DFT (r2SCAN) predicts that v_{O}⁰ (3-fold site) in gamma-HMnO2 (32-atom cell, from the pure elements) has an energy of formation of 3.85 eV.

DFT (PBEsol) gives the (110) surface of chalcopyrite CuGaSe2 in I-42d (5.9 Å film) an E_vac − E_CBM of 4.74 eV. In experiments on CuGaSe2 (I-42d), the electron affinity is 4 eV.

DFT (PBE) gives the (001) surface of stishovite (SiO2) in P42/mnm (6.7 Å film) an ionization potential (IP) of 6.80 eV. Measurements on SiO2 (amorphous) find an ionisation energy of 9.4 eV.

DFT (PBE) gives hexagonal MoSi2 (0001) (4.4 Å film) a work function of 4.18 eV. When MoSi2 (I4/mmm) is measured, the work function is 4.73 eV.

DFT (PBEsol) gives a neutral Ag vacancy in hcp Ag in P63/mmc (36-atom cell) (remark: doubtful) an electronic DOS in a window of about ±0.4 eV centered on the Fermi energy of 0.297 states/eV per atom.

hybrid DFT (HSE06) predicts that Ti_{In} in indium aluminum nitride (InAl3N4) in P3m1, #156 (1 in 4) has a calculated largest energy gap near the Fermi level of 3.006 eV and a calculated energy of the lowest unoccupied state relative to the highest occupied state of 0.000 eV.

DFT (PBEsol) predicts that a (11-20) slab of titanium molybdenum carbide (TiMoC) in P3m1, #156 (4.5 Å film) has a mean NN distance of 2.025 Å, a film thickness t from the outermost nuclear positions of 2.968 Å and a minimum nearest-neighbour distance of 1.989 Å.

RPBE predicts that a neutral Cd interstitial in Cd2I3Cl in R-3m (24-atom cell, from the pure elements) (remark: doubtful: it includes the strain energy of another functional's geometry) has an energy of formation of 1.74 eV.

rev-vdW-DF2 gives Cr3InO4Cl4 in Fmm2, #42 a magnetization M of 0.75 Bohr magnetons per atom.

DFT (PBE) gives a (010) slab of hafnium zirconium nitride (Hf4ZrN5) in Immm, #71 (9.1 Å film) a mean NN distance of 2.192 Å, a film thickness t from the outermost nuclear positions of 6.960 Å and a minimum nearest-neighbour distance of 2.110 Å.

HSE03 predicts that v_{O}⁰ (4-fold site) in ferroelectric orthorhombic HfO2 (24-atom cell) has a calculated largest energy gap near the Fermi level of 2.912 eV and a calculated energy of the lowest unoccupied state relative to the highest occupied state of 2.095 eV. When undoped HfO2 (amorphous) is measured, the band gap is 5.7 eV (electron energy loss spectroscopy).

revTPSS gives v_{Nb}⁰ in zeta-Nb2O5 (28-atom cell, O-rich) (remark: doubtful: it includes the strain energy of another functional's geometry) an energy of formation of 7.37 eV.